HISS gives a (110) film of MoNi2Zn (about 7 Å thick, with W for the outermost Mo) a D(E) averaged from about 0.2 eV below to about 0.2 eV above E<sub>F</sub> of 0.393 states/eV per atom.

PBEsol+SOC gives the cobalt manganese sulfide CoMnS<sub>3</sub> (No. 11) a D(E) averaged from about 0.2 eV below to about 0.2 eV above E<sub>F</sub> of 0.459 states/eV per atom, a maximum spin magnetic moment on a single atom of 2.233 μB and a maximum magnitude of the site-projected orbital moment of 0.005 μB.

r²SCAN+rVV10 gives the (001) surface of Ti2Au (I4/mmm) (11.1 Å film) a D(E) averaged from about 0.2 eV below to about 0.2 eV above E<sub>F</sub> of 1.561 states/eV per atom.

HSE03 gives the (110) intermetallic Hf<sub>3</sub>MnIr<sub>2</sub> surface (No. 123) (4.6 Å film) (remark: doubtful) a D(E) averaged from about 0.2 eV below to about 0.2 eV above E<sub>F</sub> of 0.717 states/eV per atom and a spin polarization near the Fermi level of -12.59 %.

LDA gives a (110)-oriented slab of intermetallic ScIrGa<sub>2</sub> (about 8 Å thick (on the ordered crystal's own axes), with Hf for the outermost Sc) a D(E) averaged from about 0.2 eV below to about 0.2 eV above E<sub>F</sub> of 0.500 states/eV per atom.

MGGAC predicts that the (10-10) surface of MgLaPt2Al2 (P-3m1) (11.4 Å film) has a D(E) averaged from about 0.2 eV below to about 0.2 eV above E<sub>F</sub> of 0.580 states/eV per atom.

LDA gives the nickel hafnium germanide Ni<sub>2</sub>HfGe<sub>2</sub> (No. 129) a D(E) averaged from about 0.2 eV below to about 0.2 eV above E<sub>F</sub> of 0.458 states/eV per atom.

PBEsol gives the (101) face of barium iridium boride BaIr<sub>2</sub>B<sub>2</sub> (No. 139) (11.1 Å film) a D(E) averaged from about 0.2 eV below to about 0.2 eV above E<sub>F</sub> of 0.469 states/eV per atom.

PBEsol gives the (010) intermetallic RuCo<sub>2</sub>Ni<sub>2</sub>Al<sub>5</sub> surface (No. 38) (8.0 Å film) a D(E) averaged from about 0.2 eV below to about 0.2 eV above E<sub>F</sub> of 0.666 states/eV per atom, a maximum spin magnetic moment on a single atom of 0.000 μB and a spin polarization near the Fermi level of -2.20 %.

HSE06 predicts that the (110) intermetallic WPd<sub>5</sub>Cu<sub>4</sub> surface (No. 123) (5.9 Å film) (remark: doubtful) has a D(E) averaged from about 0.2 eV below to about 0.2 eV above E<sub>F</sub> of 0.259 states/eV per atom.

HSE06 predicts that the (101) intermetallic PdAuIn<sub>4</sub> surface (No. 123) (7.4 Å film) has a D(E) averaged from about 0.2 eV below to about 0.2 eV above E<sub>F</sub> of 0.335 states/eV per atom.

r²SCAN+rVV10 gives the (100) face of strontium calcium niobium oxide SrCaNb<sub>2</sub>O<sub>6</sub> (No. 121) (11.2 Å film) a D(E) averaged from about 0.2 eV below to about 0.2 eV above E<sub>F</sub> of 0.375 states/eV per atom.

r²SCAN+SOC gives LaZnSi (I-4m2) a D(E) averaged from about 0.2 eV below to about 0.2 eV above E<sub>F</sub> of 0.573 states/eV per atom.

HSE06 gives the (10-10) face of cesium bismuth fluoride Cs<sub>2</sub>BiF<sub>6</sub> (No. 164) (11.2 Å film) (remark: doubtful: the average over energy may be far from the value at the Fermi level itself, and can even change the other way) a D(E) averaged from about 0.2 eV below to about 0.2 eV above E<sub>F</sub> of 0.520 states/eV per atom.

MS-B86bl predicts that a (11-20)-oriented slab of intermetallic Ag<sub>5</sub>Al (about 9 Å thick ({110} on the underlying cubic axes)) has a D(E) averaged from about 0.2 eV below to about 0.2 eV above E<sub>F</sub> of 0.365 states/eV per atom.

r²SCAN predicts that a (11-20)-oriented slab of tantalum cobalt nickel silicide TaCo<sub>2</sub>NiSi<sub>5</sub> (about 8 Å thick (on the ordered crystal's own axes), with Ru for the outermost Co) has a D(E) averaged from about 0.2 eV below to about 0.2 eV above E<sub>F</sub> of 0.457 states/eV per atom.